First-principles data

hybrid DFT (HSE06) predicts that L12 ZrPt3 (space group Pm-3m) (+1.5% biaxial strain in the (001) plane) has a minimum optical phonon frequency ω_min at the Γ point (imaginary modes negative) of 103.8 1/cm. BEEF-vdW gives SrCu2Te2 (space group P-3m1) a minimum optical phonon frequency ω_min at the Γ point (imaginary modes negative) of 36.16 1/cm. MACE-MPA-0 (machine-learned potential) predicts that Ba4Ge3O10 (space group I4/mmm) has a minimum optical phonon frequency ω_min at the Γ point (imaginary modes negative) of 62.07 1/cm. DFT-PBEsol predicts that PtS (space group P42/mmc) (-2.4% biaxial strain in the (110) plane) has a minimum optical phonon frequency ω_min at the Γ point (imaginary modes negative) of 104.5 1/cm. PET-OMAD-S (machine-learned potential) gives Ag8CuNi (space group Cmmm) (+3% biaxial strain in the (001) plane, other dimensions held) a minimum optical phonon frequency ω_min at the Γ point (imaginary modes negative) of 57.53 1/cm. DFT-PBEsol predicts that Ta3TiCN3 (space group Pm) has a minimum optical phonon frequency ω_min at the Γ point (imaginary modes negative) of 134.6 1/cm, an EPC constant λ of 0.437 and an electron MFP at 300 K of 4.101 nm. DFT (LDA) gives HgCd3SeTe3 (space group P3m1) a minimum optical phonon frequency ω_min at the Γ point (imaginary modes negative) of 20.38 1/cm. DFT-PBEsol gives Ga2InAsSb2 (space group Imm2) (+4.5% uniaxial strain along [001]) a minimum optical phonon frequency ω_min at the Γ point (imaginary modes negative) of 42.99 1/cm. DFT-PBEsol predicts that ordered Mg0.25Hg0.25Zn0.5S (space group P-4m2) has a minimum optical phonon frequency ω_min at the Γ point (imaginary modes negative) of 35.40 1/cm. DFT (r2SCAN) predicts that ordered Hg0.5Zn0.5Se (space group R3m) has a minimum optical phonon frequency ω_min at the Γ point (imaginary modes negative) of 29.74 1/cm, a κl,avg (300 K) of 1.489 W m⁻¹ K⁻¹, a lattice thermal conductivity perpendicular to the c axis at 300 K of 1.716 W m⁻¹ K⁻¹ and a lattice thermal conductivity (κxx + κyy + κzz)/3 at 300 K with one isotope per element of 1.506 W m⁻¹ K⁻¹. PET-MAD-S 1.6 (machine-learned potential) gives MgAs2 (space group I4122) a minimum optical phonon frequency ω_min at the Γ point (imaginary modes negative) of 76.14 1/cm, a κl,avg (300 K) of 6.635 W m⁻¹ K⁻¹, a lattice thermal conductivity perpendicular to the c axis at 300 K of 5.643 W m⁻¹ K⁻¹, a c-axis lattice thermal conductivity at 300 K of 8.620 W m⁻¹ K⁻¹ and a lattice thermal conductivity (κxx + κyy + κzz)/3 at 300 K with one isotope per element of 6.697 W m⁻¹ K⁻¹. hybrid DFT (HSE06) gives RuRh2Ga3 (space group P4/mmm) a minimum optical phonon frequency ω_min at the Γ point (imaginary modes negative) of 83.50 1/cm. PET-OMAD-S (machine-learned potential) predicts that Al8As5Sb3 (space group R3m) has a minimum optical phonon frequency ω_min at the Γ point (imaginary modes negative) of 30.38 1/cm, a κl,avg (300 K) of 22.85 W m⁻¹ K⁻¹, a lattice thermal conductivity perpendicular to the c axis at 300 K of 27.29 W m⁻¹ K⁻¹, a c-axis lattice thermal conductivity at 300 K of 13.96 W m⁻¹ K⁻¹ and a lattice thermal conductivity (κxx + κyy + κzz)/3 at 300 K with one isotope per element of 23.02 W m⁻¹ K⁻¹. rVV10 gives VF5 (space group P4/n) (remark: doubtful: two programs disagree under rVV10) a minimum optical phonon frequency ω_min at the Γ point (imaginary modes negative) of 52.28 1/cm. hybrid DFT (HSE06) gives YNi4Al (space group Cmmm) a minimum optical phonon frequency ω_min at the Γ point (imaginary modes negative) of 110.9 1/cm. DFT-PBEsol gives V2CuCS2 (space group P3m1) a minimum optical phonon frequency ω_min at the Γ point (imaginary modes negative) of 98.86 1/cm.